First-principles data

We ran detailed balance with unit sticking on optB88-vdW//rev-vdW-DF2 on adsorbed cyclo[CH2CH2CH2CHCH] on the Si-terminated Mo5Si3(110) surface (remark: the same calculation in rev-vdW-DF2 missed its lab check on binding energies) and found that its desorption rate constant at 200 °C, log10(k/s⁻¹) is 2.4, its desorption rate constant at 300 °C, log10(k/s⁻¹) is 5.1 and its desorption rate constant at 400 °C, log10(k/s⁻¹) is 7.0.

We ran optB88-vdW//rev-vdW-DF2 on MoOBr2 adsorbed on Mo(110) precovered with 8.0 O per nm² (1.12 nm² cell) (remark: the same calculation in rev-vdW-DF2 missed its lab check on clean surfaces) and found that its binding energy to the surface (negative if bound) is -3.79 eV.

We ran r²SCAN on P_C–O_i in 4H-SiC (4H polytype, charge -1, on the C site with 4 Si at 1.89 Å) (remark: such values missed their lab check; the frozen core may make Si's shifts 10 to 20% too large) and found that its Si 2p XPS binding energy shift from the pristine host (initial-state approximation, one atom 0.3 Å away from the defect center) is -0.75 eV, its Si 2p binding-energy shift from the defect-free crystal in the initial-state approximation (average of 2 atoms 3.0 Å from the defect center) is -0.55 eV, its Si 2p XPS binding energy shift from the pristine host (initial-state approximation, one atom 3.1 Å away from the defect center) is -0.39 eV, its Si 2p binding-energy shift from the defect-free crystal in the initial-state approximation (average of 3 atoms 3.3 Å from the defect center) is -0.22 eV, its Si 2p XPS binding energy shift from the pristine host (initial-state approximation, one atom 4.3 Å away from the defect center) is -0.39 eV and its Si 2p XPS binding energy shift from the pristine host (initial-state approximation, one atom 5.3 Å away from the defect center) is -0.69 eV.

We ran scalar-relativistic CCSD(T) on a two-atom system of uncharged B and Si in free space (lowest electronic state found, classical scattering by the repulsive part of the potential, by centre-of-mass energy) (remark: not checked against measurements; less sure, as one determinant describes the pair poorly) and found that its momentum-transfer cross section at 100 eV is 1.73 Å², its momentum-transfer cross section at 300 eV is 0.835 Å², its momentum-transfer cross section at 1000 eV is 0.335 Å² and its momentum-transfer cross section at 3000 eV is 0.114 Å².

We ran PBEsol ΔSCF on HSE06 geometries on the mean line of the regular C atoms inside the 4H-SiC in a stack of SiO2/4H-SiC(1-100) (remark: one small model of the interface) and found that its C 1s core-electron binding energy (CEBE) from the 4H-SiC VBM, with one-line calibration to experiment is 282.28 eV.

We ran r²SCAN on an O atom (bonded to 2 In and 2 Zn; 3.82 Å from the defect) at an O vacancy holding one H (charge +1; as H on metal; the missing O was bonded to 1 In and 2 Zn; nearest metals Zn at 1.9 Å, In at 2.0 Å, Zn at 2.0 Å, In at 3.2 Å and Zn at 3.3 Å) in amorphous oxide of In and Zn in the atomic ratio 1:2 (remark: such values missed their lab check; a learned potential made the glass) and found that its nuclear quadrupole coupling constant C_Q of ¹⁷O is -2.84 MHz and its quadrupolar asymmetry parameter η_Q is 0.73.

We ran r2SCAN ΔSCF on r2SCAN+rVV10 geometries on an O atom (bonded to C, and to 2 W of the surface) of intact adsorbed CO2 on adsorbate-free W(110) (coverage 0.88 per nm²) (remark: its lab check passed, but had no case like this; at best metastable, as a reacted form is lower) and found that its E_B(O 1s) (E_F = 0, calibrated to one experimental line) is 531.29 eV.

When the reaction Si-Si + HF → Si-F + H-Si of one molecule with one Si-Si bond in silicon-rich hydrogenated amorphous silicon nitride (SiN:H) with 13% H (modelled as Si52N56H16) (at one 2.33 Å bond picked as typical, with the attacked Si bonded to 3 N and 1 Si, and the leaving Si to 2 N and 2 Si at angles of 102°, 111° and 134° to the bond) is calculated with PBE0-D3(BJ) on r2SCAN+rVV10 geometries (remark: barely checked against measurements; the glass is a bond-switching model; other bonds change too; probably about 0.2 eV too low, to judge by coupled cluster on molecules), the energy of the transition state with respect to the separated reactants (free molecule and glass) is 1.55 eV and the reaction barrier measured from the molecule's most stable state beside the bond is 1.89 eV.